Formula  Symmetry  Functional  Result
Au4GeBi2  P2_1/m, No. 11  r2SCAN  electrons per atom (filled shells, Au 5d) 9.7; band centre from the Fermi level (filled shells, Au 5d) -4.58 eV; electrons per atom (filled shells, Ge 4s) 1.7; band centre from the Fermi level (filled shells, Ge 4s) -8.54 eV; electrons per atom (filled shells, Ge 4p) 2.8; band centre from the Fermi level (filled shells, Ge 4p) -3.53 eV
ZrHg3Se2Cl6  P2_1/c, No. 14  r²SCAN+rVV10  elastic constant (C11) 35.7 GPa; elastic constant (C12) 20.4 GPa; elastic constant (C13) 16.2 GPa; elastic constant (C22) 36.4 GPa; elastic constant (C23) 17.6 GPa; elastic constant (C33) 45.3 GPa
ordered Cs3AgBr1.5Cl0.5  C2/m, No. 12  HSE06  theoretical least direct gap 2.60 eV; theoretical band gap with spin-orbit coupling 2.37 eV
V4Mn3CaO12  C2/m, No. 12  r²SCAN+U  field gradient Vzz (Ca) -0.54 ×10²¹ V/m²; field gradient's asymmetry (Ca) 0.58; quadrupole coupling size (Ca) 0.533 MHz; highest NQR line (Ca) 0.110 MHz
VAgCs2Se4  Fddd, No. 70  r²SCAN+rVV10  volume 33.1 Å³ per atom
half-Heusler BiCoHf  -  r²SCAN+SOC  r2SCAN gap with the coupling 1.11 eV
Gd3Sb5O12  I-43m, No. 217  r2SCAN  energy above hull 0.0 meV/atom; cohesive energy 5.31 eV/atom; density 6.55 g/cm³; formation energy with spin-orbit coupling -2.356 eV/atom
Al3RhRu2  Cmmm, No. 65  r2SCAN  resistivity times mean free path along worst axis 10.5 ×10⁻¹⁶ Ω m²